alpha-LiAlO₂, (11-20)-oriented surface, 8.4 Å film / HSE06@PBE / calculated band-gap energy 5.18 eV
MoP₄ [C2/c, #15], (001)-oriented surface, 10.8 Å film / DFT (PBEsol) / average nearest-neighbor distance ⟨d_NN⟩ 2.221 Å / distance between the top and bottom atomic planes of the slab 9.110 Å / shortest interatomic contact 2.183 Å
beta-Si₃N₄, (0001)-oriented surface, 7.3 Å film / PBE0@PBE / E_vac − E_VBM 7.08 eV
AlNbO₄ [Pbcn, #60], (010)-oriented surface, 11.3 Å film / r2SCAN meta-GGA / calculated band-gap energy 3.19 eV
NiGe [Pmmn, #59], (010)-oriented surface, 10.1 Å film / PET-OMat-S (machine-learned potential) / specific surface energy 1.11 J/m^2
PtNiAl₂ [I4/mmm, #139] / DFT (PBEsol) / density of states within about 0.4 eV of the Fermi energy 0.412 states/eV per atom
ordered GaSb₀.₇₅P₀.₂₅ [P-43m, #215] / r2SCAN meta-GGA / E_form -0.25 eV atom⁻¹
NbPSe [Immm, #71], (100)-oriented surface, 5.1 Å film / DFT (PBEsol) / density of states within about 0.2 eV of the Fermi energy 0.681 states/eV per atom